Calculated properties

Q: What does DFT (r2SCAN) give for a defect pair of an interstitial H atom and a S-on-O substitution in quartz (SiO2) (P3221) (charge +1, atom: O with 2 Si at 1.59 to 1.64 Å, 2.9 Å from the defect)?
A: The Bader charge of O (ground state) is -1.61 e and the change in the Bader charge of O (from the perfect crystal) is 0.01 e.